Simulation summary

[HSEsol] hexagonal CoAl3 (P63/mmc), neutral V_Co center, supercell of 32 atoms: density of states within about 0.4 eV of the Fermi energy = 0.194 states/eV per atom
[DFT-PBEsol] (100) tetragonal BaPdAlSi2 surface (I-4m2), 8.6 Å slab: γ_surf = 1.01 J m⁻²
[HISS] (110) monoclinic Ca3Zn2Si4 surface (C2/m), 7.7 Å slab: calculated bandgap energy = 0.00 eV
[DFT-r2SCAN] hexagonal Ta2W3C5 (P-6m2), neutral C_i center, supercell of 40 atoms: density of states within about 0.4 eV of the Fermi energy = 0.307 states/eV per atom
[DFT-PBEsol] Ti6Al2O (P-3m1), (0001) surface, 9.3 Å film: workfunction = 4.50 eV
[PET-OMat-S (machine-learned potential)] Sc3In5 (Cmmm), neutral In vacancy (site 1 of 3), 32-atom cell, Sc-rich: formation energy E_f = 0.30 eV
[DFT-r2SCAN] (101) tetragonal V3Mo2Rh surface (P4/mmm), 8.6 Å slab: γ_surf = 2.96 J m⁻²
[HSE12s] hexagonal BaSi2 (P6/mmm), Fe_Si center, sublattice concentration 1/24: density of states within about 0.4 eV of the Fermi energy = 0.398 states/eV per atom, degree of spin polarisation around EF = -4.24 %, net μ_spin per cell = 3.245 Bohr magnetons, largest atomic spin magnetic moment = 3.475 Bohr magnetons
[OFR2] La3Pd (Cmcm): density of states within about 0.4 eV of the Fermi energy = 1.371 states/eV per atom
[DFT-r2SCAN] (001) tetragonal CaRu4Sn6 surface (I-42m), 14.7 Å slab: density of states within about 0.2 eV of the Fermi energy = 0.677 states/eV per atom
[DFT-r2SCAN] (10-10) hexagonal Zr3Co2PtAl3 surface (P-62m), 18.0 Å slab: γ_surf = 2.27 J m⁻²
[DFT-r2SCAN] Sc2Cu2Zn3 (C2/m): density of states within about 0.4 eV of the Fermi energy = 0.554 states/eV per atom